Simulation summary

## IrRhCoCu in P3m1, no. 156, (11-20) facet, 4.0 Å thick film
DFT-HSE06 results
net magnetization: 0.8 μ_B/atom

## Ta2WMo6, slab cut parallel to the (100) plane, thickness ≈ 12 Å, indices referred to the ordered cell, Nb substituted for the outermost Mo
rev-vdW-DF2 results
DOS within ~0.2 eV of E_F: 0.605 states/eV per atom

## Ag2CrBr6 in R-3, no. 148, ultrathin sheet, 1 monolayer
optB88-vdW results
remark: doubtful
cleavage energy E_cl: 0.4 J/m2

## Fe3RhCo2 in P4/mmm, no. 123, (110) facet, 8.1 Å thick film
DFT-PBEsol results
avg. NN distance r_NN: 2.398 Å
separation of the film's two opposite outermost atomic planes: 6.134 Å
shortest interatomic distance: 2.313 Å

## Ti3Ga5 in Pmmm, no. 47, neutral gallium vacancy (V_Ga) (site 1 of 4), calculated in a cell of 32 atoms
DFT-r2SCAN results
DOS within ~0.4 eV of E_F: 0.526 states/eV per atom

## V2Se3 in P21/m, no. 11
v2-sregTM results
theoretical E_g: 0.0 eV

## SnHf2MoS8 in C2/m, neutral Hf vacancy, 24-atom cell, from the pure elements
DFT-HSE06 results
remark: doubtful: it includes the strain energy of another functional's geometry
E_f: 7.3 eV

## MgVI4 in R-3m, no. 166
r2SCAN+D3(BJ) results
largest local spin magnetic moment μ_spin: 2.823 μB

## Ti2Ni2Sn in P42/mnm, no. 136, (100) facet, 10.1 Å thick film
HISS results
work function: 3.7 eV

## BaOsFeO6 in P312, neutral Os interstitial, 27-atom cell
r2SCAN+rVV10 results
remark: doubtful
DOS within ~0.4 eV of E_F: 0.223 states/eV per atom
spin polarization near the Fermi level: 13.45 %
total spin magnetic moment of the cell: 12 μB
largest local spin magnetic moment μ_spin: 3.751 μB

## Y2Cu3GaGe4 in P-4m2, no. 115, neutral germanium vacancy (V_Ge) (site 2 of 3), 30-site supercell, all Δμ = 0 relative to the elemental phases
MACE-MPA-0 (machine-learned potential) results
E_f: 0.8 eV

## HfZr2TaS8 in C2/m, P substituting for S (site 3 of 4), 1 in 16
r2SCAN+D3(BJ) results
substitutional energy: 2.6 eV

## Zr2CrN3 in Immm, (010) surface, 6.7 Å film
DFT-PBEsol results
avg. NN distance r_NN: 2.147 Å
separation of the film's two opposite outermost atomic planes: 4.569 Å
shortest interatomic distance: 2.118 Å

## YPtCuGa2 in P4/nmm, no. 129, gold replacing platinum (Au_Pt), site fraction 1/6
DFT-HSE06 results
remark: doubtful: it includes the strain energy of another functional's geometry
substitutional energy: 1.0 eV

## Ba4NiSbO8 in Cmmm, no. 65
DFT-HSE06 results
remark: doubtful
theoretical largest energy gap near the Fermi level: 1.592 eV

## Zr3Nb2N5 in C2/m, no. 12, (100) facet, 9.2 Å thick film
DFT-r2SCAN results
DOS within ~0.2 eV of E_F: 0.447 states/eV per atom